Calculated properties

Si DB (3 C back-bonds) with N on the Si site, Al₂O₃/4H-SiC(0001) near-interface, 0.9 Å deep in 4H-SiC, interface 1, Si-face (0001) 4H-SiC/Al₂O₃ / HSE06 (remark: one site in one model) / length of the N atom's shortest bond, to C (charge state -2): 1.541 Å / intrinsic atomic orbital (IAO) charge of the N atom (charge state -2): -0.60 e